At the r2SCAN+rVV10 level, the Ru/o-HfO₂/Ru stack in short circuit ((111)-oriented Pca2_1 film, (0001)-oriented metal) (6 cation planes thick, hcp Ru strained to fit the film, abrupt single-domain model, polarization counted from cubic fluorite, polarized from bottom to top, with one O vacancy just under cation plane 6 from the bottom (by its place in the cubic fluorite), on a site that is threefold in the bulk, one per 45 Å², neutral cell, planes counted from the interface that the polarization points away from) (remark: not checked against measurements) shows an out-of-plane polar off-centering of cations relative to anions in cation plane 1 of 0.13 Å, an out-of-plane polar off-centering of cations relative to anions in cation plane 2 of 0.16 Å, an out-of-plane polar off-centering of cations relative to anions in cation plane 3 of 0.15 Å, an out-of-plane polar off-centering of cations relative to anions in cation plane 4 of 0.15 Å, an out-of-plane polar off-centering of cations relative to anions in cation plane 5 of 0.15 Å and an out-of-plane polar off-centering of cations relative to anions in cation plane 6 of 0.43 Å.

According to r2SCAN+rVV10, a shorted capacitor of wurtzite Al0.67Sc0.33N (0001) between Ti-ended TiN(111) electrodes (8 cation planes thick, ordered alloy with zigzag chains of the rarer cation, rock-salt TiN strained to fit the film, abrupt single-domain model, polarized from bottom to top, with one added H atom in the top electrode, one per 55 Å², neutral cell, planes counted from the interface that the polarization points away from) (remark: not checked against measurements; the electrode is strained by up to 5.6%) has an out-of-plane polar off-centering of cations relative to anions in cation plane 1 of 0.63 Å, an out-of-plane polar off-centering of cations relative to anions in cation plane 2 of 0.52 Å, an out-of-plane polar off-centering of cations relative to anions in cation plane 3 of 0.53 Å, an out-of-plane polar off-centering of cations relative to anions in cation plane 4 of 0.54 Å, an out-of-plane polar off-centering of cations relative to anions in cation plane 5 of 0.54 Å and an out-of-plane polar off-centering of cations relative to anions in cation plane 6 of 0.54 Å.